Simulation summary

compound, symmetry, system, theory, work function [eV]
La₂CdSi, Amm2, "(010) facet, 9.1 Å thick layer", PBE+D3(BJ), 2.9